DFT results

When TaTeS(001) surface [P21/m, #11] is calculated with r2SCAN+rVV10, the electron work function is 5.38 eV.
We ran r2SCAN meta-GGA on α-niobium hemicarbide(100) surface [Pnma, #62] and found that its electron work function is 3.35 eV.
When AlAu2Ag5(021) surface [Pbam, #55] is calculated with r2SCAN meta-GGA, the electron work function is 4.42 eV.
We ran r2SCAN meta-GGA on Ni3Ta2(110) surface [I4/mmm, #139] and found that its electron work function is 4.63 eV.
When the (010) surface of ScGa [Cmcm] is calculated with r2SCAN+rVV10, the electron work function is 3.33 eV.
We ran DFT-LDA on Ti2Si(312) surface [I4/mcm, #140] and found that its electron work function is 4.15 eV.
We ran DFT (PBEsol) on the (103) surface of Hf2Si [I4/mcm] and found that its electron work function is 3.85 eV.
We ran r2SCAN meta-GGA on ZnSrGe2(111) surface [Cmcm, #63] and found that its electron work function is 3.46 eV.
We ran r2SCAN meta-GGA on Zn4Pt2Th(321) surface [I4/mmm, #139] and found that its electron work function is 3.68 eV.
We ran r2SCAN meta-GGA on the (11-23) surface of Hf4Ru5In [R-3m] and found that its electron work function is 4.09 eV.
We ran r2SCAN meta-GGA on Pd2Ti(112) surface [I4/mmm, #139] and found that its electron work function is 4.08 eV.
We ran r2SCAN meta-GGA on the (331) surface of Co2TiGa [Fm-3m] and found that its electron work function is 4.00 eV.
When CdTi2C MAX phase(10-10) surface is calculated with r2SCAN meta-GGA, the electron work function is 3.88 eV.
We ran r2SCAN meta-GGA on Au5Ag(010) surface [C2/m, #12] and found that its electron work function is 4.75 eV.
We ran r2SCAN meta-GGA on Mo5W7(111) surface [Cmmm, #65] and found that its electron work function is 4.06 eV.
When MoTiN2(101) surface [Pnma, #62] is calculated with r2SCAN meta-GGA, the electron work function is 3.43 eV.